| Compound | Symmetry | Case | Functional | Mean distance from P to 3 C neighbours (for the defect's P) [Å] |
|---|---|---|---|---|
| 4H-SiC | P63mc, #186 | P at the C position paired with P at the Si position, 4H polytype, charge state 0, point group Cs | HSE06 at r2SCAN's lattice | 1.813 |